{"compound": "Cd4Hg2SSe5", "space_group": "P3m1", "system": "under uniaxial strain of -1% in the [0001] direction", "method": "PET-OMat-S (machine-learned potential)", "energy relative to the unstrained cell [meV/atom]": 0.524, "uniaxial stress, positive in tension [GPa]": -0.570}
{"compound": "GeNiPtSi", "space_group": "P21/m", "method": "PBE", "volume [Å³/atom]": 14.6}